| Formula | System | Functional | Remark | Quadrupole coupling C_Q of ⁷¹Ga [MHz] |
|---|---|---|---|---|
| InGaZnO$_4$ (amorphous, low density, 5.53 g/cm³) | Ga atom (bonded to 5 O; 3.60 Å from the defect) at interstitial H (charge -1; as H on metal; nearest metals Zn at 1.7 Å, In at 1.9 Å, Ga at 3.1 Å, Ga at 3.4 Å and Zn at 3.4 Å) | LAK on r2SCAN geometries | such values missed their lab check; a learned potential made the glass; usually not the lowest form at this charge | 8.3 |